Calculated properties

r2SCAN+rVV10 gives Cu 6-atom cluster on dimerized Si(100)-(2×1) carrying a single H on every dimer atom (remark: this method missed its lab check; reactions weren't searched for, so a lower one may exist) an energy of the surface-bond-breaking configuration relative to the lowest-energy intact configuration of -1.00 eV.
r2SCAN+rVV10 gives a 3-atom Mo cluster on α-cristobalite SiO2(101) with 2.4 OSiMe3 and 2.4 OH per nm² (remark: this method missed its lab check; reactions weren't searched for, so a lower one may exist) an energy of the surface-bond-breaking configuration relative to the lowest-energy intact configuration of -2.12 eV.